When a Mn_Al center in zinc-blende AlP in F-43m is calculated with r2SCAN, the distance from the Mn atom to its nearest neighbour, P (charge +1) is 2.34 Å, the displacement of the Mn atom from the lattice site (charge +1) is 0.03 Å, the distance from the Mn atom to its nearest neighbour, P (charge 0) is 2.38 Å, the displacement of the Mn atom from the lattice site (charge 0) is 0.02 Å, the distance from the Mn atom to its nearest neighbour, P (charge -1) is 2.41 Å and the displacement of the Mn atom from the lattice site (charge -1) is 0.03 Å.